B6O in R-3m by DFT-r2SCAN → high-frequency dielectric constant ε∞ 5.59, ε_ionic 0.67, real part of the refractive index 2.36, birefringence 0.143, optical reflectivity at photon energies below Eg 0.164, electronic dipole polarizability 7.38 Å³ per formula unit
V2CuO6 in C2/c by r2SCAN and HSE06 → high-frequency dielectric constant ε∞ 4.21, ε_ionic 4.91, real part of the refractive index 2.05, birefringence 0.102, optical reflectivity at photon energies below Eg 0.119, electronic dipole polarizability 14.5 Å³ per formula unit